First-principles data

Formula & Symmetry & System & Theory & Volume [A^3/atom] \\
\hline
InAl$_{7}$As$_{7}$P & Cm, no. 8 & -3% biaxial strain in the (100) plane & SevenNet-0 (machine-learned potential) & 23 \\
IrRu$_{6}$ & R$\bar{3}$m, no. 166 & - & GGA-PBEsol & 13 \\
Fe2 Ge2 U1 & I4/mmm & - & MACE-MPA-0 (machine-learned potential) & 16 \\
Ir$_{3}$Ni$_{4}$ & Imm2, no. 44 & - & GGA-PBEsol & 12 \\